Calculated properties

HISS run on RuCuBi2O6 in R3, at p = 4 GPa (remark: not the ground state) finished: largest spin moment on one atom = 1.771 μB
DFT-PBEsol run on Ba2MoZnN in P4/mmm (remark: doubtful: the result may have an error that comes from the set-up or the analysis) finished: largest spin moment on one atom = 0.829 μB
WC run on Rb2VF4 in I4/mmm, ε_biax = -1% in the (001) plane finished: largest spin moment on one atom = 2.660 μB
r²SCAN+SOC run on BaCrF6 in R-3m finished: largest spin moment on one atom = 1.999 μB, largest orbital moment on one atom, in size = 0.155 μB
LDA+U run on Pb2FeO2F2 in I4/mmm finished: largest spin moment on one atom = 3.625 μB
PBEsol+SOC run on DyAg3Ga2 in P6/mmm finished: largest spin moment on one atom = 4.440 μB, largest orbital moment on one atom, in size = 2.577 μB
DFT (r2SCAN) run on CdMn2TiO6 in R3 finished: largest spin moment on one atom = 4.149 μB
DFT-PBEsol run on La2CrMoO8 in C2 finished: largest spin moment on one atom = 1.397 μB